At the r2SCAN on r2SCAN+rVV10 geometries level, intact adsorbed HfCp2Me2 on clean Ru(0001) (adsorption density 0.99 nm⁻²) (remark: partly dissociated, with a bond stretched by over 18%) shows a work function with the adsorbate of 3.22 eV.
According to r2SCAN on r2SCAN+rVV10 geometries, reacted HBr (split into Br (on Pd) and H (on Pd)) on bare Pd(111) (coverage 0.95 per nm²) (remark: other products may be lower) has a work function with the adsorbate of 5.28 eV.
According to r2SCAN on r2SCAN+rVV10 geometries, intact adsorbed HNEtMe on Ir(111), with a quarter layer of O in fcc hollows (2×2) (coverage 0.98 per nm²) has a work function with the adsorbate of 4.46 eV.
According to r2SCAN on r2SCAN+rVV10 geometries, intact adsorbed CO2 on bare Al(111) (coverage 0.91 per nm²) (remark: at best metastable, as a reacted form is lower) has a work function with the adsorbate of 4.43 eV.
At the r2SCAN on r2SCAN+rVV10 geometries level, reacted SF4 (split into S (on Ta) and 4 × F (on Ta)) on TaN(100) (cubic, clean, distorted) (adsorption density 0.65 nm⁻²) (remark: the thin slab distorts; the surface is metastable, as it has a lower form; other products may be lower) shows a work function with the adsorbate of 4.68 eV.
At the r2SCAN on r2SCAN+rVV10 geometries level, the adsorbed product of the step MoO2Cl2 → MoO2Cl* + Cl* on Mo(110) with half a monolayer of O adsorbed at three-fold hollows in a (2×1) pattern (adsorption density 0.89 nm⁻²) (remark: the product may have lower forms) shows a work function with the adsorbate of 5.49 eV.
According to r2SCAN on r2SCAN+rVV10 geometries, intact adsorbed SiH(NMe2)3 on bare C54-phase TiSi₂(001) (adsorption density 0.64 nm⁻²) (remark: the thin slab distorts; the surface is metastable, as it has a lower form) has a work function with the adsorbate of 3.09 eV.